First-principles data

Fe$_3$Co$_8$Pd$_2$ (C2/m, #12) | DFT-PBEsol | density: 9.600 g/cm³ | mean distance to the nearest neighbour: 2.432 Å | lattice constant a: 14.83 Å | lattice constant b: 3.557 Å | lattice constant c: 5.605 Å | β of the conventional cell: 94.79 °